Simulation summary

We ran r2SCAN meta-GGA on the Si–vacancy complex (Si_{Ga}–V_{O}) in monoclinic IGZO (InGaZnO4) (#10) (cation-ordered supercell, global-minimum configuration found per charge state) (remark: not checked against measurements) and found that its relaxation volume in charge state +1 with the Fermi level at the valence band maximum is -8.0 Å3, its Ω_rel for q = +1 with E_F at the conduction-band minimum is -4.9 Å3, its strain derivative of the defect formation energy, dE_f/dε, for biaxial tension in the (001) plane, q = +1, E_F at the VBM is 256 meV/% and its dE_f/dε (uniaxial stress ∥ [100], tensile ε > 0, q = +1, E_F = E_VBM) is 66 meV/%.